| Compound | Space group | Method | Average nearest-neighbor distance around Sr (CN = 18) [Å] |
|---|---|---|---|
| BaSrPt4GeSb3 | I212121 | r2SCAN | 3.578 |